Crystal; Space group; Theory; net magnetization [μB per atom]
Rb2V4O11; P2; DFT (r2SCAN); 0.0
Ra2YSbO6; Fm-3m; r²SCAN+rVV10; 0.0
Ba3Cu2S2F4; I4/mmm; optB86b-vdW; 0.0
Ba2SbTe2F3; P3m1; r²SCAN+rVV10; 0.0
Cd2SeBr2; R-3m; r²SCAN+rVV10; 0.0
ThSbTe; I4/mmm; DFT (r2SCAN); 0.0
LuYSc2O6; Pmn21; DFT (r2SCAN); 0.0
LuBiMoO6; Pca21; DFT (r2SCAN); 0.0
K5Na5Ga2O8; P21; DFT (r2SCAN); 0.0
PtBe4Al; F-43m; DFT (r2SCAN); 0.0
LiCa2PdH6; Fm-3m; DFT (r2SCAN); 0.0
CaCu4P2; R-3m; DFT (r2SCAN); 0.0
TlSr2FeO5; P4/mmm; DFT (r2SCAN); 0.0
NbV2; Fd-3m; DFT (r2SCAN); 0.0
LiCaPdH3; P63/m; DFT (r2SCAN); 0.0
Th3In5; Cmcm; DFT-PBE; 0.0
K2SbTe3; P4/nmm; r²SCAN+rVV10; 0.0
Cs3Mn2GeCl9; P-3m1; r²SCAN+rVV10; 0.0
Lu3GaZr2F20; C2/c; DFT (r2SCAN); 0.0
NiCuAl3; P3m1; DFT (r2SCAN); 0.0
RbIn2Ga2P2; Immm; DFT-PBEsol; 0.0
YBiAl2O6; R3; hybrid DFT (HSE06); 0.0
Ca4Y2NiPt; Amm2; DFT (r2SCAN); 0.2
GaAsO3; P63mc; DFT (r2SCAN); 0.0